HSE06 on r2SCAN geometries predicts that a Zn atom (bonded to 4 O at 1.91 to 2.09 Å) in amorphous In-Ga-Zn oxide (In:Ga:Zn = 1:1:4) (defect-free, quenched sample 5) (remark: such values missed their lab check; a learned potential made the glass) has a ⁶⁷Zn quadrupole coupling C_Q (eQV_zz/h) of 46.8 MHz.
r²SCAN gives a Zn atom (bonded to 4 O at 1.90 to 2.07 Å) in amorphous indium zinc oxide with an atomic In:Zn ratio of 1:3 (defect-free, melt-quenched sample 6) (remark: such values missed their lab check; a learned potential made the glass) a ⁶⁷Zn quadrupole coupling C_Q (eQV_zz/h) of -25.4 MHz and an electric field gradient asymmetry parameter of 0.28.
HSE06 on r2SCAN geometries predicts that a Zn atom (bonded to 4 O; 3.83 Å from the defect) at an O vacancy holding two H (charge 0; as two H on metals; the missing O was bonded to 1 In and 3 Zn; nearest metals Zn at 1.8 Å, In at 1.8 Å, Zn at 2.2 Å, Zn at 2.7 Å and In at 3.2 Å) in amorphous indium zinc oxide with an atomic In:Zn ratio of 1:2 (remark: such values missed their lab check; a learned potential made the glass) has a ⁶⁷Zn quadrupole coupling C_Q (eQV_zz/h) of -15.6 MHz.
LAK on r2SCAN geometries gives a Zn atom (bonded to 5 O; to 4 O without the defect; 2.50 Å from the defect) at interstitial H (charge -1; as a hydroxyl; nearest metals Zn at 2.5 Å, In at 2.7 Å, In at 2.8 Å, In at 3.0 Å and Zn at 3.1 Å) in a-In–Ga–Zn–O with cation ratio In:Ga:Zn = 2:1:2 (remark: such values missed their lab check; a learned potential made the glass; metals trap two of the electrons, and in HSE06 such forms are almost never as stable as charge +1; includes a lasting rearrangement of the glass) a ⁶⁷Zn quadrupole coupling C_Q (eQV_zz/h) of -17.5 MHz.